Computed values

Al16Pd7Hf6 in Fm-3m; r2SCAN meta-GGA; dω_max/dP 4.1 cm-1/GPa; mode Grüneisen parameter γ of the highest optical phonon 1.51; minimum mode Grüneisen parameter for frequencies at or above 50 cm-1 1.2; bulk modulus B 143 GPa
InSeS in P21/c, holes; HSE06 with spin–orbit coupling; Seebeck coefficient at 300 K and a carrier concentration of 1e+18 cm⁻³ 574 μV/K; Seebeck coefficient at 300 K and a carrier concentration of 1e+19 cm⁻³ 376 μV/K; Seebeck coefficient at 300 K and a carrier concentration of 1e+20 cm⁻³ 184 μV/K; Seebeck coefficient at 300 K and a carrier concentration of 1e+21 cm⁻³ 67 μV/K